First-principles data

YRh4Ge2 (space group P42/mnm) was studied in PBEsol+DMFT, where its largest lasting moment of a d shell in the paramagnet equals 0.076 μB, its largest instantaneous moment of a d shell equals 1.227 μB and its mass enhancement of the quasiparticles equals 1.142.